(112̄0) ordered Cd₀.₂₅Zn₀.₇₅O surface (space group P3m1), 4.9-Å-thick slab | DFT (PBEsol) | CBM depth below vacuum: 4.63 eV
(0 1 0) ordered YSc₀.₅In₀.₅N₂ surface (space group Cm), 8.4-Å-thick slab | DFT (PBE) | CBM depth below vacuum: 2.64 eV
(0 1 0) Ba₃P₄ surface (space group Fdd2), 13.8-Å-thick slab | DFT (PBE) | CBM depth below vacuum: 2.32 eV
(0001) beta-Si₃N₄ surface (space group P6₃/m), 4.4-Å-thick slab | PBEsol+D3 | CBM depth below vacuum: 4.66 eV [measured: Si3N4 (amorphous): electron affinity = 2 eV]
(0001) phenacite-type Ge₃N₄ surface, 4.6-Å-thick slab | DFT (PBE) | CBM depth below vacuum: 5.58 eV
2H-SnS2 (space group P-3m1), sheet, 3 layers | HSEsol | CBM depth below vacuum: 5.09 eV [measured: SnS2 (P-3m1): electron affinity = 4.16 eV (single crystal, 300 K, slight surface contamination, possible band bending, XPS and IPES)]
(112̄0) ordered ZnS₀.₂₅Se₀.₅Te₀.₂₅ surface (space group P3m1), 6.0-Å-thick slab | HSE06@PBE | CBM depth below vacuum: 3.17 eV
MgI₂O₆ (space group P3), free-standing 2D crystal, 1-layer | HSEsol (remark: doubtful) | CBM depth below vacuum: 5.73 eV
(1 1 0) CsKO surface (space group F4̄3m), 4.7-Å-thick slab | HSE06@PBE | CBM depth below vacuum: 1.11 eV
(1 0 0) Li₂GeO₃ surface (space group Cmc2₁), 14.4-Å-thick slab | DFT (PBEsol) | CBM depth below vacuum: 2.51 eV
(1 0 0) ordered Hf₀.₅Ti₀.₅O₂ surface (space group C2/m), 10.0-Å-thick slab | DFT (PBEsol) | CBM depth below vacuum: 4.01 eV
MoSeTe (space group P6₃mc), free-standing 2D crystal, 1-layer | DFT-LDA (remark: doubtful) | CBM depth below vacuum: 3.60 eV
(1 1 0) HfNF surface (space group F4̄3m), 16.3-Å-thick slab | r2SCAN meta-GGA | CBM depth below vacuum: 1.55 eV
MnBi₂Te₄, germanium-for-manganese substitution (Ge_Mn) in a sheet, substituted fraction x = 1/4 | DFT (PBE) | CBM depth below vacuum: 4.05 eV
(1 0 0) ordered Sn₀.₂₅Si₀.₇₅ surface (space group C2/m), 6.6 Å layer with hydrogen surface passivation | rev-vdW-DF2 | CBM depth below vacuum: 3.72 eV
(1 1 0) ordered Rb₀.₅K₀.₅Cl surface (space group P4/mmm), 13.1-Å-thick slab | DFT (PBE) | CBM depth below vacuum: 1.30 eV